First-principles data

In dangling bond with two P and one O back bonds near the interface between Al2O3 and In-terminated InP(001), depth 0.4 Å in InP from interface 1, upper cation-terminated InP(001)/Al2O3 interface / HISS (remark: one site in one model; one charge is only metastable; the same calculation in HSE06 failed its lab check on Si and SiC) / Et − Ev (0/-1), InP: 1.72 eV